DFT results

CuMg5O6 [C2/m], silver atom occupying a copper lattice site (Ag_Cu), 1 out of 4 by HISS => calculated highest occupied to lowest unoccupied eigenvalue gap 3.018 eV, maximum local spin moment 0.791 μ_B
Ga2In5AsSb6 [Cm], tin atom occupying an antimony lattice site (Sn_Sb) (site 4 of 6), x_Sn = 8.33% by DFT (PBEsol) => calculated highest occupied to lowest unoccupied eigenvalue gap 0.000 eV